eulytite-type Bi4Ge3O12, Bi-site Ta, 1-in-8 replacement
functional: SCAN
remark: doubtful: the run may have ended in a false, metastable or unconverged electronic or spin state
net spin magnetization integrated over the cell: 0.000 μ_B
maximum local spin moment: 0.000 μ_B

AlN (F-43m), Al-site Au, 1-in-16 replacement
functional: r2SCAN
net spin magnetization integrated over the cell: 2 μ_B
maximum local spin moment: 0.436 μ_B

CaAlSiO4F (C2/c), Si-site Bi, 1-in-4 replacement
functional: PBEsol+D3(BJ)
net spin magnetization integrated over the cell: 1 μ_B
maximum local spin moment: 0.164 μ_B

wurtz-stannite Ag2CdSiS4, Cd-site Cu, 1-in-4 replacement
functional: DSH
remark: doubtful
net spin magnetization integrated over the cell: 0.000 μ_B
maximum local spin moment: 0.025 μ_B

InGaB2N4 (I-42m), neutral In vacancy defect, cell size N_atoms = 32
functional: OFR2
net spin magnetization integrated over the cell: 2.983 μ_B
maximum local spin moment: 0.473 μ_B

hexagonal Ga2S3 (P6_1), Ga-site Co (site 1 of 2), 1-in-12 replacement
functional: r²SCAN+rVV10
net spin magnetization integrated over the cell: 4 μ_B
maximum local spin moment: 2.476 μ_B

NiSO4 (Cmcm), neutral S vacancy defect, cell size N_atoms = 48
functional: PBEsol
remark: not the ground state
net spin magnetization integrated over the cell: 16 μ_B
maximum local spin moment: 1.665 μ_B

α-MoO3 (Pnma), Mo-site Ge, dopant: Ge, 25%
functional: LDA
net spin magnetization integrated over the cell: 2 μ_B
maximum local spin moment: 0.814 μ_B

LiCaAs (P4/nmm), neutral Ca-on-Li antisite, 24-atom cell
functional: PBEsol
remark: doubtful: the moment doesn't fit the electron count, so bands are partly filled on this k-mesh
net spin magnetization integrated over the cell: 0.701 μ_B
maximum local spin moment: 0.043 μ_B

In2Si2O7 (C2/m), Pb substituting for In, 1 in 6
functional: TASK
net spin magnetization integrated over the cell: 1 μ_B
maximum local spin moment: 0.294 μ_B

Li2PdTeO6 (R3), Te-site Sb, 1-in-4 replacement
functional: PBEsol
net spin magnetization integrated over the cell: 0.999 μ_B
maximum local spin moment: 0.090 μ_B

CaAgAsO4 (Cmcm), As-site Si, 1-in-4 replacement
functional: optPBE-vdW
remark: doubtful
net spin magnetization integrated over the cell: 0.167 μ_B
maximum local spin moment: 0.038 μ_B

cubic Y2O3 (Ia-3), Ce substituting for Y (site 1 of 2), 1 in 16
functional: PBEsol
net spin magnetization integrated over the cell: 1 μ_B
maximum local spin moment: 0.824 μ_B

Ba2MnTe3 (Pnma), Te-site Sb (site 3 of 3), 1-in-24 replacement
functional: r²SCAN+rVV10
remark: not the ground state
net spin magnetization integrated over the cell: 39 μ_B
maximum local spin moment: 4.476 μ_B

MnI2O6 (P2_1), O-site N (site 6 of 6), dopant: N, 4.17%
functional: LDA
remark: not the ground state
net spin magnetization integrated over the cell: 19 μ_B
maximum local spin moment: 4.351 μ_B

BaCF (C2/m), C-site As, 1-in-8 replacement
functional: WC
net spin magnetization integrated over the cell: 1 μ_B
maximum local spin moment: 0.212 μ_B